{"formula": "C₁₁H₁₄BrNO₃", "sg": "P2₁, no. 4", "xc": "r2SCAN+rVV10", "electron effective mass m* [mₑ]": 14.00}
{"formula": "Na5AuO2(CO3)", "sg": "Pmm2", "xc": "DFT-r2SCAN", "electron effective mass m* [mₑ]": 0.91}
{"formula": "K₂SnAsH", "sg": "P2₁/m, no. 11", "xc": "r2SCAN+rVV10", "electron effective mass m* [mₑ]": 0.22}
{"formula": "MgV₂O₂F₆", "sg": "P1, no. 1", "xc": "r2SCAN+U", "electron effective mass m* [mₑ]": 3.60}
{"formula": "HfSnSe₃", "sg": "P2₁/m, no. 11", "xc": "r2SCAN+rVV10", "electron effective mass m* [mₑ]": 0.72}
{"formula": "AgHg₂InS₄", "sg": "I4̄2m, no. 121", "xc": "r2SCAN+rVV10", "electron effective mass m* [mₑ]": 0.06}
{"formula": "AgInGeO₄", "sg": "I4̄, no. 82", "xc": "DFT-r2SCAN", "electron effective mass m* [mₑ]": 0.31}
{"formula": "C₇H₇ClO₄", "sg": "P1̄, no. 2", "xc": "r2SCAN+rVV10", "electron effective mass m* [mₑ]": 10.00}
{"formula": "C8H2Ag5N5O9", "sg": "P-1", "xc": "r2SCAN+rVV10", "electron effective mass m* [mₑ]": 1.60}
{"formula": "Lu₂TiO₅", "sg": "Pnma, no. 62", "xc": "DFT-r2SCAN", "electron effective mass m* [mₑ]": 2.60}
{"formula": "Er5(BO3)2F9", "sg": "C2/c", "xc": "DFT-r2SCAN", "electron effective mass m* [mₑ]": 1.00}
{"formula": "Ni₃TeO₆", "sg": "P2₁/c, no. 14", "xc": "r2SCAN+U", "electron effective mass m* [mₑ]": 0.38}
{"formula": "C₁₂H₁₁NO₂S", "sg": "P1̄, no. 2", "xc": "r2SCAN+rVV10", "electron effective mass m* [mₑ]": 5.20}
{"formula": "SrCuScTe₃", "sg": "Cmcm, no. 63", "xc": "r2SCAN+rVV10", "electron effective mass m* [mₑ]": 0.64}
{"formula": "Rb₄KCu₃F₁₂", "sg": "I4/mmm, no. 139", "xc": "DFT-r2SCAN", "electron effective mass m* [mₑ]": 1.40}
{"formula": "MgSO4", "sg": "Pnma", "xc": "DFT-r2SCAN", "electron effective mass m* [mₑ]": 0.52}
{"formula": "ThUO₄", "sg": "R3̄m, no. 166", "xc": "r2SCAN+U", "electron effective mass m* [mₑ]": 5.00}
{"formula": "CsMg₄P₃", "sg": "P4/mmm, no. 123", "xc": "r2SCAN+rVV10", "electron effective mass m* [mₑ]": 0.37}
{"formula": "MgInCrO4", "sg": "P4122", "xc": "r2SCAN+U", "electron effective mass m* [mₑ]": 0.40}
{"formula": "Ag₂PdAuBr₆", "sg": "P1, no. 1", "xc": "r2SCAN+rVV10", "electron effective mass m* [mₑ]": 9.00}
{"formula": "PO₂F", "sg": "P2₁2₁2₁, no. 19", "xc": "r2SCAN+rVV10", "electron effective mass m* [mₑ]": 0.59}
{"formula": "Fr₂LiAlP₂", "sg": "Ibam, no. 72", "xc": "r2SCAN+rVV10", "electron effective mass m* [mₑ]": 0.27}
{"formula": "C₂H₈CdCl₂N₄S₂", "sg": "Pmn2₁, no. 31", "xc": "r2SCAN+rVV10", "electron effective mass m* [mₑ]": 1.10}
{"formula": "C₂₀H₂₀N₆NiO₁₀", "sg": "P1̄, no. 2", "xc": "r2SCAN+rVV10", "electron effective mass m* [mₑ]": 9.20}